## 2H-SnS2 (P-3m1)
PBE+D3(BJ) results
bulk modulus: 36 GPa
experiment: bulk modulus = 29 GPa (berndtite, single crystal, linear P-V fit to 5 GPa, static compression)